1. diamond-cubic Ge, Mn on a lattice site, at the measured lattice, charge -1, spin 2, about Cs symmetry, nucleus: Mn with 4 Ge at 2.46 to 2.50 Å, part of the defect and with the most spin: r2SCAN on HSE06 geometries (remark: transition-metal guests' couplings missed their lab check; the orbital term is left out, and may be large) isotropic ⁵⁵Mn hyperfine coupling a 10.3 MHz, axial ⁵⁵Mn hyperfine coupling b (A∥ = a + 2b) -8.46 MHz
2. anatase TiO₂ (I4₁/amd), Mn-for-Ti substitution, charge 0, spin 3/2, about D2d symmetry, nucleus: Mn with 6 O at 1.89 to 1.90 Å, part of the defect and with the most spin: PBEsol on HSE06 geometries (remark: transition-metal guests' couplings missed their lab check; the orbital term is left out, and may be large) isotropic ⁵⁵Mn hyperfine coupling a -119 MHz, axial ⁵⁵Mn hyperfine coupling b (A∥ = a + 2b) 0.90 MHz
3. hexagonal GaN, vacancy-Mn pair (V_Ga–Mn_Ga), charge +1, spin 2, about C1 symmetry, nucleus: Mn with 4 N at 1.68 to 1.86 Å, part of the defect and with the most spin: DD-PBE0 on HSE06 geometries (remark: transition-metal guests' couplings missed their lab check; a state with opposed spins is lower; the ground state is unsure; the orbital term is left out, and may be large) isotropic ⁵⁵Mn hyperfine coupling a -41.1 MHz, axial ⁵⁵Mn hyperfine coupling b (A∥ = a + 2b) -18.0 MHz